Calculated properties

β-silicon nitride, Si–Mg defect pair (Si_N–Mg_Si), 3-fold Si-coordinated N site, mean distance 1.74 Å, total magnetic moment 1 μB for q = -2 and 0 μB for q = -3 | HSE06 + one-dimensional multiphonon theory (remark: the pair isn't bound at some charges; the repulsion is overstated; depends on where the coupling is taken; such values missed their lab check badly, and real capture can be far faster) | direct multiphonon electron capture cross-section at 300 K, charge state -2: 3.1e-19 cm² | direct multiphonon electron capture cross-section at 150 K, charge state -2: 8.2e-21 cm² | direct multiphonon electron capture cross-section at 450 K, charge state -2: 1.8e-18 cm² | direct multiphonon electron capture coefficient at 300 K for the defect in charge state -2: 4.3e-12 cm³/s | Ea of the electron capture cross section around 300 K, defect initially in charge state -2: 0.12 eV
fluorinated (-111) surface of monoclinic HfO2, carrying 18.3 F per nm², after 2.3 exchanges per nm², each of an O for 2 F, one impact of a neutral 25 eV Ar atom, 0° incidence, line of flight 1.32 Å from F located 1.0 Å above the top and 0.56 Å from Hf located 0.5 Å under the top, surface temperature 0 K | r2SCAN molecular dynamics (remark: the total energy wasn't well conserved; one trajectory, not a mean) | E_kin of the remaining atoms at the final time step (545 fs): 3.96 eV | end-of-run PE gain (after 545 fs): 5.64 eV | cumulative energy removed by heat-bath damping at the end of the run (t = 545 fs): 5.17 eV
4H-SiC (P63mc), vacancy of Si next to interstitial H, on the quasi-cubic site of Si, net spin 1 μB at charge -2 and 0 μB at charge -3 | DD-r2SCAN | (-3/-2) triple acceptor level above the valence band: 2.79 eV | (-3/-2) triple acceptor level below the conduction band: 0.71 eV
low quartz (silica), vacancy–S defect pair (V_O–S_O), charge -1, spin 1/2, about C1 symmetry, nucleus: Si with 3 O at 1.62 to 1.63 Å and 1 S at 2.07 Å, 3.59 Å from the atom with the most spin | HSE06 hybrid DFT (remark: a lower, rearranged state exists) | spin density integrated over the atom's Voronoi cell: 0.009 electrons | s-projected spin magnetization within the atom's PAW sphere: 0.002 electrons | p-projected spin magnetization within the atom's PAW sphere: 0.003 electrons | d-orbital spin population in the atom's PAW sphere: 0.001 electrons
antiferrodistortive STO, vanadium substitutional on Ti, charge 0, spin 1/2, about C1 symmetry, nucleus: O with 1 V at 1.94 Å, 1 Ti at 1.95 Å and 2 Sr at 2.64 to 2.67 Å, 1.94 Å from the atom with the most spin | r2SCAN on HSE06 geometries (remark: some of the distortion may be the host's own; in a test radical the isotropic part was over 25% off the all-electron value) | Fermi contact hyperfine coupling a_iso of ¹⁷O: 0.11 MHz | A_dip(¹⁷O) (A∥ = A_iso + 2A_dip): -3.77 MHz
thermal ALD TiSi2 (substrate: C49-TiSi2(021) with a < c < b, termination: Si, pulse order: Ti(C6H6)2, SiH3CH3), doses: 10 Pa for 2 s then 100 Pa for 10 s, with 5 s purges | a mean-field microkinetic model on optB88-vdW//rev-vdW-DF2 (worse than guessing on published processes) (remark: this model missed its lab check; growth from the precursor alone may be false; the model has no sink for the precursor's carbon, so any that stays limits growth; no growth of TiSi2, with solid C favoured; that may be false, as this functional puts deposition too far uphill; the lack of growth may be false, as a ligand can't leave in the model) | net Si GPC at 200 °C: 0.00 atoms/nm² | net Ti GPC at 200 °C: 0.00 atoms/nm²
IrCl(CO)3 adsorbed on Ir(111) already carrying 21.3 B adatoms per square nanometre, surface cell area 1.03 nm² | rev-vdW-DF2 (remark: the surface itself rearranges; an adsorbed state may be short-lived; the search may have missed a lower arrangement of the layer) | Bader charge on the adsorbate (net): -1.37 e | adsorption-induced work function shift Δφ: -0.08 eV | highest harmonic wavenumber of the adsorbate: 2080 1/cm
an extra O atom in amorphous Zr41Si11N48, in one cell, at the most stable site, with nearby atoms Si 1.71, Zr 2.16, Zr 2.17 Å away | r2SCAN meta-GGA (remark: a most stable site has a host atom moved to another place, and a lower one may have been missed; a learned potential made the glass) | Bader atomic charge q(O): -1.55 e | approximate partial molar volume of oxygen (per atom): 17.8 Å³ | largest single-atom displacement in the host matrix (species: Si): 4.18 angstrom
additional rhodium atom in the amorphous TeO2 matrix, mean over the most stable site of each cell | HSE06 on r2SCAN geometries (remark: not checked against measurements; a learned potential made the glass) | (+1/+3) transition level above the valence band: 1.68 eV | (-1/+1) transition level above the valence band: 2.22 eV
one adsorbed Au atom on a (111)-oriented Ni substrate compressed by 1.5% along both in-plane directions | RPBE | minimum adatom–Ni distance at the TS of the lowest-barrier hop: 2.51 angstrom | elevation above the unadsorbed surface's outermost atom at the activated state of the easiest hop: 2.13 angstrom | Bader charge at the transition state of the lowest-barrier hop: -0.25 e | magnitude of the adatom's Hirshfeld magnetic moment (spin only) at the easiest hop's transition state: 0.06 μ_B
clean Si0.5Ge0.5(001)(2×1), band of the symmetric Si-H stretch of SiH2 bonded to two Si (one mode per cell) at the reacting site after the step Si2H6(g) → Si2H5* + H* (at the two atoms of one dimer (bare Si and bare Si)), cell area 2.5 nm² | rev-vdW-DF2 (remark: the product may have lower forms) | average bond length for the stretching mode: 1.501 angstrom
amorphous Ta54N36O10, melt-quenched, atoms at rest | r2SCAN + Kubo-Greenwood on PBEsol geometries (remark: this method missed its lab check on glasses; the true value may be far higher, owing to localization; a learned potential made the glass) | electrical resistivity in the T → 0 limit: 314 uOhm cm
silicon (Si), Te–Al defect pair (Te_Si–Al_Si), total magnetization (μB): 0 for q = +1, 1 for q = 0 | HISS (remark: depends on the cell's size) | generalized coordinate change ΔQ, charge states +1/0: 0.78 amu^½ Å | ΔR_max between charge states +1 and 0: 0.05 angstrom
a-In-Ga-O (cation ratio In:Ga = 2:1), O atom (bonded to 4 In; 3.05 Å from the defect) at an O vacancy (charge +2; the missing O was bonded to 2 In and 1 Ga; nearest metals Ga at 2.0 Å, In at 2.3 Å, In at 2.6 Å, Ga at 2.9 Å and Ga at 3.7 Å) | r2SCAN meta-GGA (remark: not checked against measurements; a learned potential made the glass; without the cell's charged background, about 0.2 eV higher per unit of positive charge; with the core hole its sign may differ) | O 1s binding energy shift without final-state effects, relative to the O average in the defect-free film: -0.04 eV | initial-state oxygen 1s core-electron binding energy minus that of the same atom without the defect: 0.10 eV
diamond-cubic Ge (Fd-3m), Pd on Ge's site, net spin 1 μB at charge -1 and 0 μB at charge -2 | DD-r2SCAN (remark: the spin is unsure) | generalized coordinate change ΔQ, charge states -1/-2: 3.47 amu^½ Å | ΔR_max between charge states -1 and -2: 0.19 angstrom
amorphous In-Ga-Zn oxide (In:Ga:Zn = 1:2:1), Zn atom (bonded to 4 O; 3.97 Å from the defect) at an O vacancy (charge 0; the missing O was bonded to 2 Ga and 1 Zn; nearest metals Zn at 1.6 Å, Ga at 1.7 Å, Ga at 2.3 Å, Ga at 2.8 Å and Zn at 3.7 Å) | r2SCAN meta-GGA (remark: such values missed their lab check; a learned potential made the glass) | ⁶⁷Zn quadrupole coupling C_Q (eQV_zz/h): 19.4 MHz | quadrupole asymmetry parameter η: 0.64
[Mo(H2O)6]3+ + C2H4NO2- = [Mo(C2H4NO2)(H2O)4]2+ + 2 H2O (aqueous), ligand, in any protonation state: glycinate | PBE0-D3(BJ)/SMD//B3LYP-D4 with 12 explicit outer waters (remark: the same calculation in ωB97M-V/SMD missed its lab check; the method's mean absolute error on like measurements is 3.3 log units) | log stability constant (log₁₀ K) at 25 °C: 10.4
a-In-Ga-O (cation ratio In:Ga = 1:1), O atom (bonded to 3 In and 1 Ga; 2.85 Å from the defect) at an O vacancy with one H 3.2 Å away (charge -1; as H on metal; the missing O was bonded to 1 In and 2 Ga; the metals nearest to the vacant site are In at 1.7 Å, Ga at 1.7 Å, Ga at 2.2 Å, Ga at 2.6 Å and Ga at 3.5 Å) | r2SCAN meta-GGA (remark: such values missed their lab check; a learned potential made the glass; metals trap two of the electrons, and in HSE06 such forms are almost never as stable as charge +1; includes a lasting rearrangement of the glass) | ¹⁷O C_Q: -2.54 MHz | quadrupole asymmetry parameter η: 0.58
wurtzite GaN co-doped with Mg (6.25% of cation sites) and Mo (2.08% of cation sites), fully relaxed, one Ga44Mg3MoN48 SQS, lowest unconstrained polarization switching pathway found for 48 f.u. | DFT-LDA (remark: not checked against measurements) | energy barrier to polarisation reversal, ΔEb: 107.4 meV per formula unit
aluminum nitride (AlN), Li substitutional on Al, 0 charge state, spin-1, near-Cs symmetry | HSE06 hybrid DFT | integrated spin density summed over all Al sites: 0.00 electrons | integrated spin density summed over all Li sites: 0.06 electrons | integrated spin density summed over all N sites: 1.94 electrons
Cl at an interstitial site in amorphous In-Ga-Zn oxide (In:Ga:Zn = 3:2:1 at. ratio), charge -1, as a chloride ion, with Cl bonded to In at 2.60 Å, In at 2.69 Å | r2SCAN meta-GGA (remark: a learned potential made the glass) | highest harmonic wavenumber of the defect with the host atoms frozen: 235 1/cm | q_Bader of that Cl: -0.69 e
thermal ALD of ruthenium films on Ru(10-15) from [Ru(acac)3] with consecutive O3 and H2 exposures, doses: 10 Pa for 2 s then 100 Pa for 10 s then 100 Pa for 10 s, with 5 s purges, acac: acetylacetonate | a mean-field microkinetic model on r2SCAN+rVV10//rev-vdW-DF2 (worse than guessing on published processes) (remark: this model missed its lab check; every site acts as a step edge in the model; the precursor already loosens a ligand as it lands; the model has no sink for the precursor's carbon, so any that stays limits growth; no growth of Ru; that may be false, as this functional puts deposition too far uphill; not yet steady) | net Ru GPC at 100 °C: 0.075 atoms/nm²
polar orthorhombic (Pca21) HfO2 with Si on 3.12% of the cation sites and Ce on 3.12% of the cation sites, stress-free, one quasi-random Hf30SiCeO64 cell, uniform polarization reversal with oxygen crossing the cation planes, through Pbcm | DFT-LDA (remark: not checked against measurements) | energy barrier to polarisation reversal, ΔEb: 164.7 meV per formula unit | energy difference between the reversed and initial states at fixed dopant positions: 2.4 meV per formula unit | spontaneous polarization Ps (half the switched charge along c): 72.8 μC cm⁻²
a single Cu adatom on monolayer WSe2 under 1.5% of biaxial tension | r2SCAN+rVV10 (remark: this method missed its lab check on barriers) | Ed (hopping, easiest direction): 0.269 eV
dissociation of adsorbed Al(CH3CH(CH2)CH3)(acac) into adsorbed Al(CH3CH(CH2)CH3) and adsorbed acac on the Al/Ru-terminated RuAl(110) surface, acac: acetylacetonate | optB88-vdW//rev-vdW-DF2 (remark: this method puts whole depositions too far uphill) | reaction energy for separately adsorbed reactants and products: 0.60 eV
theta-aluminum oxide, Al vacancy, 4-fold O-coordinated Al site, mean distance 1.77 Å, total magnetic moment 1 μB for q = -2 and 0 μB for q = -3 | DD-r2SCAN (remark: an unsure charge correction) | (-3/-2) triple acceptor level above the valence band: 3.69 eV | (-3/-2) triple acceptor level below the conduction band: 4.96 eV
a free-standing (100) film of 6 cation layers cut from polar orthorhombic (Pca21) Hf0.5Zr0.5O2, polar axis c, Hf and Zr in alternate planes, 1×2 cell, bare, doped with 2 Sm for Hf and 1 O vacancy per 51 Å² cell, dopants in the second cation layer at the face with the lower vacuum level before doping | LDA on r2SCAN+rVV10 geometries (remark: not checked against measurements) | E_sol(Sm), bixbyite Sm2O3 consumed, monoclinic HfO2 released: 0.410 eV per Sm | doping-induced change in the vacuum-level step (face with the higher undoped vacuum level minus face with the lower): 0.49 eV
reaction MoO2(acac)2* → MoO2(CH3C(O)CHC(CH2)O)(acac)* + H* on Mo(321) precovered with 5.4 CO per nm², 1.67 nm² cell, acac: acetylacetonate | optB88-vdW//rev-vdW-DF2 (remark: the same calculation in rev-vdW-DF2 missed its lab check on clean surfaces' barriers; the surface itself rearranges; the layer rearranges into a higher form than its reference, and a lower one may exist; the clean surface was searched harder than the layer; it binds differently on the clean surface) | change in apparent activation energy relative to the clean surface, both measured from the gas phase: 2.29 eV
N2 adspecies on the Al termination of Ni2Al3(10-11) | optB88-vdW//rev-vdW-DF2 (remark: the same calculation in rev-vdW-DF2 missed its lab check on binding energies) | free energy of adsorption with harmonic vibrational contributions at 200 °C and 10 Pa: -0.13 eV | free energy of adsorption with harmonic vibrational contributions at 300 °C and 10 Pa: 0.12 eV | free energy of adsorption with harmonic vibrational contributions at 400 °C and 10 Pa: 0.37 eV
single Al adatom on a MoSe2 monolayer | DFT (PBEsol) (remark: the same calculation in r2SCAN+rVV10 missed its lab check on metal adatoms) | Eb of the adatom relative to the free atom (negative = bound): -1.547 eV
ordered Hf0.5Zr0.5O2 (Pc), Ta–C defect pair (Ta_Hf–C_O), -3 charge state, polar o-phase, Hf and Zr ordered on alternate (001) planes, O site with O–Hf = 2.13–2.25 Å (×2) and O–Zr = 2.13–2.26 Å (×2) | r2SCAN meta-GGA | average net Bader charge of 2 oxygen atoms at a distance of 2.2 Å from the defect centre: -1.33 e | Zr Bader charge (one atom, 2.6 Å from the defect center): 2.53 e | Hf Bader charge (one atom, 2.6 Å from the defect center): 2.52 e | mean Bader charge on the 2 O atoms in the lower-valued of 2 groups at 2.7 Å from the defect centre: -1.33 e | Bader charge on a single O atom at 2.7 Å from the defect centre, the higher of 2 distinct values there: -1.28 e | Zr Bader charge (one atom, 2.8 Å from the defect center): 2.54 e
orthorhombic YF3 (Pnma), Br on F's site, on the 4c site with 3 Y + 8 F neighbours at a mean 2.63 Å | G0W0 from r2SCAN + r2SCAN relaxation energies (remark: an unsure finite-size correction; the carriers may be the host's own; a charge may not be stable; the host's gap may be too narrow; not converged with the cell's size; not checked against measurements) | (+2/+4) transition level above the valence band: 1.86 eV